Calculated properties

PBEsol gives the (101) facet of Al5Ni2Co2Rh (P4/mmm) (film 5.6 angstroms in thickness) a nearest-neighbor distance averaged over all atoms of 2.400 angstrom, a slab thickness d between the centres of the outermost atoms of 5.284 angstrom and a separation of the closest pair of atoms of 2.358 angstrom.

In experiments on CaWO4 (I41/a), the formation enthalpy is -1641 kJ/mol (tetragonal). WC predicts that scheelite calcium tungsten oxide (remark: doubtful: it includes the strain energy of another functional's geometry) has an enthalpy of formation of -2.69 eV per atom.

HSE06 gives In2SnGeGa2Te6 (Amm2) an enthalpy of formation of -0.22 eV per atom.

r2SCAN gives Pd5Al6 (C2/m) a separation of the closest pair of atoms of 2.568 angstrom.

r2SCAN predicts that a neutral O_i center in Fe6MnGe (P-6m2) (supercell size: 24 atoms) has an average DOS within approximately ±0.4 eV of the Fermi level of 0.642 states/eV per atom, a spin polarisation near the Fermi level of -46.05 %, a net spin magnetic moment per cell of 59.56 μB and a largest local spin magnetic moment μ_spin of 3.607 μB.

AM05 predicts that the (11-20) facet of Pd2ZrO6 (P-31m) (film 5.1 angstroms in thickness) has a conduction band minimum below the vacuum level of 6.02 eV.

r2SCAN predicts that Sr2TiCrO6 (Fm-3m) has an average DOS within approximately ±0.4 eV of the Fermi level of 0.295 states/eV per atom, a spin polarisation near the Fermi level of 99.79 % and a largest local spin magnetic moment μ_spin of 1.816 μB.

r2SCAN predicts that a Br_Ge center in diamond-cubic germanium (Fd-3m) (1 out of 54) (remark: doubtful) has a substitutional energy of 2.53 eV.

optB88-vdW gives IrHfGe (P63mc) (remark: doubtful: it includes the strain energy of another functional's geometry) an enthalpy of formation of -0.69 eV per atom.

LDA gives the (100) facet of InSc2Y3N6 (C2/m) (film 10.0 angstroms in thickness) a conduction band minimum below the vacuum level of 2.79 eV.

PBEsol predicts that a Te_O center in rutile germanium oxide (1 out of 32) has a substitutional energy of 8.99 eV.

optB88-vdW predicts that the (100) facet of SnAg2CaS4 (I-42m) (film 15.3 angstroms in thickness) has a computed band-gap energy of 1.23 eV.

PBEsol gives the (100) surface of MoGeSi (P4/nmm) (6.8 Å film) a workfunction of 4.73 eV.

r2SCAN gives a Sn_In center (site 1 of 3) in Ga3In3P2Sb4 (Cm) (1 out of 9) an average DOS within approximately ±0.4 eV of the Fermi level of 0.117 states/eV per atom.

PBEsol predicts that Hg substituting for In (site 3 of 3) in YIn6GaN8 (P-42m) (1 in 12) has a net spin magnetic moment per cell of 1 μB and a largest local spin magnetic moment μ_spin of 0.149 μB.

TASK gives lead monoxide (PbO) (P63mc) a direction-averaged hole mass m_h (harmonic mean) of 1.235 m0.